Computed values

beta-MoSi2 (P6222), Sn substituting for Si, 1 in 18; PBEsol; computed electronic gap between occupied and empty levels: 0.000 eV
Hg5O4Br2 (Ibam), In substituting for Hg (site 1 of 3), 1 in 20; LDA; computed electronic gap between occupied and empty levels: 0.000 eV